First-principles data

1. La₄Ni₂Au₅ (P2/m): r2SCAN meta-GGA mean atoms-in-molecules (AIM) basin volume for La 21.8 Å3, mean atoms-in-molecules (AIM) basin volume for Ni 17.7 Å3, mean atoms-in-molecules (AIM) basin volume for Au 27.5 Å3
2. SrY₃Zn₄ (P4/mmm): r2SCAN meta-GGA mean atoms-in-molecules (AIM) basin volume for Sr 19.4 Å3, mean atoms-in-molecules (AIM) basin volume for Y 18.4 Å3, mean atoms-in-molecules (AIM) basin volume for Zn 29.3 Å3